DFT results

Task: estimate the PBEsol ΔSCF on r2SCAN+rVV10 geometries result for a C atom (in C5MoO5; bonded to O and Mo; C-O 1.15 Å, C-Mo 2.04 Å; one of 4 alike) of the adsorbed product of the step Mo(CO)6 → Mo(CO)5* + CO on β-Si3N4(0001) with 6.0 NH2 and 6.0 NH per nm² (coverage 0.67 per nm²) (remark: not checked against measurements; the product may have lower forms).
Answer: core-level C 1s binding-energy shift (relative to C bonded to O and Mo in gaseous hexacarbonylmolybdenum) -2.57 eV